{"formula": "rubidium telluride Rb2Te5", "sg": "C2/m", "xc": "r²SCAN+rVV10 shifted to the HSE06 gap", "refractive index at 589 nm nearly parallel to a*": 2.19, "RI at 589 nm (along b)": 4.75, "refractive index at 589 nm at 10° to the c axis": 4.95}
{"formula": "C44H26", "sg": "P-1", "xc": "r²SCAN+rVV10 shifted to the HSE06 gap", "n(589 nm) at 28° from the a axis": 1.69, "589 nm refractive index along an indicatrix axis inclined at 28° to b": 2.32, "refractive index at 589 nm at 50° to the c axis": 3.08}
{"formula": "cesium manganese scandium selenide CsMnScSe3", "sg": "Cmcm", "xc": "r²SCAN+rVV10 shifted to the HSE06 gap", "a-axis refractive index at 589 nm": 2.72, "RI at 589 nm (along b)": 2.39, "index of refraction for c-polarized light (589 nm)": 2.79}
{"formula": "ClCuGaI3", "sg": "P1", "xc": "r²SCAN+rVV10 shifted to the HSE06 gap", "refractive index at 589 nm at 27° to the c axis": 2.11, "589 nm refractive index along an indicatrix axis inclined at 38° to b": 2.21, "n(589 nm) at 62° from the a axis": 2.24}
{"formula": "thallium tantalum tungsten oxide TlTaWO6", "sg": "Ima2", "xc": "r²SCAN shifted to the HSE06 gap", "a-axis refractive index at 589 nm": 2.27, "RI at 589 nm (along b)": 2.23, "index of refraction for c-polarized light (589 nm)": 2.18}
{"formula": "CdIr2O6", "sg": "P-31m", "xc": "r²SCAN shifted to the HSE06 gap", "ordinary index no at 589 nm (E ⊥ c)": 2.68, "index of refraction for c-polarized light (589 nm)": 2.32}
{"formula": "Ba4ClHN2", "sg": "R-3m", "xc": "r²SCAN+rVV10 shifted to the HSE06 gap", "ordinary index no at 589 nm (E ⊥ c)": 2.53, "index of refraction for c-polarized light (589 nm)": 2.55}
{"formula": "Tl2SrV2O7", "sg": "R32", "xc": "r²SCAN shifted to the HSE06 gap", "ordinary index no at 589 nm (E ⊥ c)": 2.20, "index of refraction for c-polarized light (589 nm)": 2.01}
{"formula": "potassium technetium oxide K3TcO3", "sg": "Cmcm", "xc": "r²SCAN shifted to the HSE06 gap", "a-axis refractive index at 589 nm": 1.86, "RI at 589 nm (along b)": 1.84, "index of refraction for c-polarized light (589 nm)": 1.96}
{"formula": "F2I2Nb", "sg": "Immm", "xc": "r²SCAN+rVV10 shifted to the HSE06 gap", "a-axis refractive index at 589 nm": 2.86, "RI at 589 nm (along b)": 1.99, "index of refraction for c-polarized light (589 nm)": 2.42}
{"formula": "FeGdNO", "sg": "Pca21", "xc": "r²SCAN shifted to the HSE06 gap", "a-axis refractive index at 589 nm": 2.99, "RI at 589 nm (along b)": 2.49, "index of refraction for c-polarized light (589 nm)": 2.94}
{"formula": "Hg(NO3)I", "sg": "Pnma", "xc": "r²SCAN+rVV10 shifted to the HSE06 gap", "a-axis refractive index at 589 nm": 2.11, "RI at 589 nm (along b)": 1.94, "index of refraction for c-polarized light (589 nm)": 2.10}
{"formula": "C4H4Li2O6", "sg": "P21/c", "xc": "r²SCAN+rVV10 shifted to the HSE06 gap", "n(589 nm) at 34° from the a axis": 1.52, "refractive index at 589 nm at 35° to the c axis": 1.62, "RI at 589 nm (along b)": 1.69}
{"formula": "C6H8ClNO2", "sg": "P-1", "xc": "r²SCAN+rVV10 shifted to the HSE06 gap", "refractive index at 589 nm nearly parallel to a*": 1.58, "refractive index at 589 nm at 30° to the c axis": 1.89, "589 nm refractive index along an indicatrix axis inclined at 14° to b": 1.97}
{"formula": "C11H15N3O6", "sg": "P-1", "xc": "r²SCAN+rVV10 shifted to the HSE06 gap", "589 nm refractive index along an indicatrix axis inclined at 41° to b": 1.56, "refractive index at 589 nm at 28° to the c axis": 1.84, "n(589 nm) at 25° from the a axis": 2.00}
{"formula": "SrAg2ZrCl8", "sg": "P-1", "xc": "r²SCAN+rVV10 shifted to the HSE06 gap", "589 nm refractive index along an indicatrix axis inclined at 16° to b": 1.88, "refractive index at 589 nm at 19° to the c axis": 1.94, "n(589 nm) at 27° from the a axis": 1.98}
{"formula": "lithium yttrium bismuth selenide Li3Y2BiSe6", "sg": "C2/m", "xc": "r²SCAN shifted to the HSE06 gap+SOC", "refractive index at 589 nm approximately along c*": 2.99, "RI at 589 nm (along b)": 3.16, "n(589 nm) at 3° from the a axis": 3.17}
{"formula": "platinum sulfide PtS2", "sg": "P63mc", "xc": "r²SCAN+rVV10 shifted to the HSE06 gap", "ordinary index no at 589 nm (E ⊥ c)": 4.67, "index of refraction for c-polarized light (589 nm)": 4.02}
{"formula": "C13H9BrN4", "sg": "Cc", "xc": "r²SCAN+rVV10 shifted to the HSE06 gap", "n(589 nm) at 19° from the a axis": 1.53, "RI at 589 nm (along b)": 1.95, "refractive index at 589 nm at 22° to the c axis": 2.29}
{"formula": "lead selenide PbSe2", "sg": "Pnnm", "xc": "r²SCAN shifted to the HSE06 gap+SOC", "a-axis refractive index at 589 nm": 3.54, "RI at 589 nm (along b)": 2.31, "index of refraction for c-polarized light (589 nm)": 3.43}
{"formula": "NaLi2PdCl6", "sg": "P1", "xc": "r²SCAN shifted to the HSE06 gap", "refractive index at 589 nm at 50° to the c axis": 1.97, "refractive index at 589 nm at 40° to the c axis": 2.03, "n(589 nm) at 33° from the a axis": 2.07}
{"formula": "CuO9P3", "sg": "Cc", "xc": "r²SCAN shifted to the HSE06 gap", "n(589 nm) at 53° from the a axis": 2.06, "RI at 589 nm (along b)": 2.13, "refractive index at 589 nm at 17° to the c axis": 2.42}
{"formula": "barium zinc plutonium oxide Ba4ZnPu3O12", "sg": "P-1", "xc": "r²SCAN shifted to the HSE06 gap", "589 nm refractive index along an indicatrix axis inclined at 53° to b": 2.12, "refractive index at 589 nm at 46° to the c axis": 2.30, "n(589 nm) at 44° from the a axis": 2.32}
{"formula": "CdOsBr6", "sg": "C2/m", "xc": "r²SCAN+rVV10 shifted to the HSE06 gap", "index of refraction at 589 nm for light polarized almost perpendicular to the ac-plane": 2.34, "n(589 nm) at 54° from the a axis": 2.66, "refractive index at 589 nm at 33° to the c axis": 3.30}
{"formula": "La2ZnRuO6", "sg": "P21/m", "xc": "r²SCAN shifted to the HSE06 gap", "RI at 589 nm (along b)": 1.96, "a-axis refractive index at 589 nm": 2.34, "refractive index along c* at a wavelength of 589 nm": 2.56}
{"formula": "FrK2TaPo4", "sg": "I-42m", "xc": "r²SCAN+rVV10 shifted to the HSE06 gap", "ordinary index no at 589 nm (E ⊥ c)": 3.03, "index of refraction for c-polarized light (589 nm)": 2.96}
{"formula": "C5H6N2NiO6", "sg": "P-1", "xc": "r²SCAN+U+rVV10 shifted to the HSE06 gap", "index of refraction at 589 nm for light polarized almost perpendicular to the ac-plane": 1.50, "n(589 nm) at 18° from the a axis": 1.84, "refractive index at 589 nm at 18° to the c axis": 1.88}
{"formula": "barium lead oxide Ba2Pb3O8", "sg": "C2/m", "xc": "r²SCAN shifted to the HSE06 gap", "n(589 nm) at 4° from the a axis": 2.10, "refractive index at 589 nm approximately along c*": 2.16, "RI at 589 nm (along b)": 2.17}
{"formula": "PS4Sm", "sg": "I41/acd", "xc": "r²SCAN shifted to the HSE06 gap", "ordinary index no at 589 nm (E ⊥ c)": 2.44, "index of refraction for c-polarized light (589 nm)": 2.49}
{"formula": "silver aluminum sulfide Ag9AlS6", "sg": "P1", "xc": "r²SCAN shifted to the HSE06 gap", "589 nm refractive index along an indicatrix axis inclined at 7° to b": 2.98, "n(589 nm) at 34° from the a axis": 3.01, "refractive index at 589 nm at 26° to the c axis": 3.10}
{"formula": "strontium gold selenide SrAu2Se2", "sg": "I41/amd", "xc": "r²SCAN+rVV10 shifted to the HSE06 gap", "ordinary index no at 589 nm (E ⊥ c)": 2.81, "index of refraction for c-polarized light (589 nm)": 2.93}
{"formula": "cesium strontium protactinium sulfide Cs3Sr2PaS6", "sg": "C2/m", "xc": "r²SCAN+rVV10 shifted to the HSE06 gap", "refractive index along c* at a wavelength of 589 nm": 2.13, "RI at 589 nm (along b)": 2.15, "a-axis refractive index at 589 nm": 2.15}